Neutral antisite arsenic on the phosphorus sublattice (site 1 of 2) in Ga3P2As in #9 (36-site supercell) was studied in DD-RSH-CAM, where its calculated widest gap near the Fermi level equals 2.157 eV and its calculated gap between filled and empty levels equals 2.157 eV.
The (101) face of SrRh2As2 in #139 (slab thickness = 19.1 Å) was studied in r2SCAN+SOC, where its calculated band gap equals 0.0 eV.
Within vdW-DF-cx, the (100) face of TiIrAl2 in #119 (slab thickness = 9.7 Å) (remark: doubtful: it includes the strain energy of another functional's geometry) is found to have a surface energy of 2.3 J/m2.
Within HSE06, a (11-20) slab of NbRuCo (roughly 8 Å in thickness, outermost Co sites occupied by Ni) is found to have a density of states within about 0.2 eV of the Fermi level of 0.504 states/eV per atom.